Computed values

DFT (r2SCAN) predicts that TbPdAl [P-62m] has a superconducting gap Δ neglecting 4f magnetic moments of 0.097 meV, a London penetration depth λL without 4f magnetic moments of 63 nm, a coherence length ξ neglecting 4f moments of 620 nm, a phonon-enhanced Sommerfeld coefficient of 6.6 mJ/(K² mol of formula units), a density of states at the Fermi level for both spins of 0.63 per eV per atom and a plasma frequency ωp of 3.8 eV.
DFT (r2SCAN) gives tetragonal Ho1 Ni2 Si2 [I4/mmm, no. 139] a superconducting gap Δ neglecting 4f magnetic moments of 0.099 meV, a London penetration depth λL without 4f magnetic moments of 46 nm, a coherence length ξ neglecting 4f moments of 690 nm, a phonon-enhanced Sommerfeld coefficient of 12 mJ/(K² mol of formula units), a density of states at the Fermi level for both spins of 0.68 per eV per atom and a plasma frequency ωp of 5.1 eV.
DFT (r2SCAN) gives orthorhombic Nd1 Ni1 Si2 [Cmcm, no. 63] a superconducting gap Δ neglecting 4f magnetic moments of 0.048 meV, a London penetration depth λL without 4f magnetic moments of 50 nm, a coherence length ξ neglecting 4f moments of 1900 nm, a phonon-enhanced Sommerfeld coefficient of 5.3 mJ/(K² mol of formula units), a density of states at the Fermi level for both spins of 0.41 per eV per atom and a plasma frequency ωp of 4.7 eV.
DFT (r2SCAN) gives TbIr2Si2 [I4/mmm] a superconducting gap Δ neglecting 4f magnetic moments of 0.018 meV, a London penetration depth λL without 4f magnetic moments of 51 nm, a coherence length ξ neglecting 4f moments of 4800 nm, a phonon-enhanced Sommerfeld coefficient of 6.4 mJ/(K² mol of formula units), a density of states at the Fermi level for both spins of 0.40 per eV per atom and a plasma frequency ωp of 4.5 eV.
DFT (r2SCAN) predicts that orthorhombic Ge4 Ni4 Pr3 [Immm, no. 71] has a superconducting gap Δ neglecting 4f magnetic moments of 0.22 meV, a relative variation of the superconducting energy gap with 4f local moments excluded of 62 %, a London penetration depth λL without 4f magnetic moments of 70 nm, a coherence length ξ neglecting 4f moments of 220 nm, a phonon-enhanced Sommerfeld coefficient of 27 mJ/(K² mol of formula units) and a density of states at the Fermi level for both spins of 0.67 per eV per atom.